| Formula | Space group | Case | Theory | Remark | ΔE_f [eV] |
|---|---|---|---|---|---|
| Co₂Ge₅Ni₂Si₃ | Cm, No. 8 | neutral germanium vacancy (next to 2 Co, 2 Ge, 2 Ni and 5 Si), 36-atom host supercell, chemical potentials taken from the elemental phases | PET-OMat-S (machine-learned potential) | - | 1.23 |
| La₈Pt₂Ru₃ | P-1, No. 2 | neutral ruthenium vacancy (7-fold site), 26-atom host supercell, chemical potentials taken from the elemental phases | rev-vdW-DF2 | doubtful: it includes the strain energy of another functional's geometry | 0.64 |
| CuInSn₂ | P4/mmm, No. 123 | neutral indium vacancy, 32-atom host supercell, chemical potentials taken from the elemental phases | LDA | doubtful: it includes the strain energy of another functional's geometry | 0.46 |
| Mo₂Te₈VW | P-6m2, No. 187 | neutral hydrogen interstitial, 36-atom host supercell, chemical potentials taken from the elemental phases | r2SCAN+rVV10 | - | -0.10 |